First-principles data

Calculations on MoCuP2 in #194 with r2SCAN meta-GGA yield a plasma energy of 4.11 eV, a root-mean-square Fermi velocity of 5.36 ×10⁵ m/s, a ρ_0λ product of 16.2 ×10⁻¹⁶ Ω m², a smallest principal plasma frequency of 3.58 eV, a Drude plasma energy (maximum over directions) of 4.35 eV and an electrical resistivity times electron mean free path (ρ·λ) for transport along the best axis of 14.3 ×10⁻¹⁶ Ω m².